First-principles data

TaVO$_5$ [No. 25], shear strain of +4.5% between the [010] and [001] directions
functional: PBE
hole conductivity effective mass (directional harmonic mean): 2.868 m_e
total energy per atom referenced to zero strain: 4.581 meV/atom
shearing stress (τ): 2.438 GPa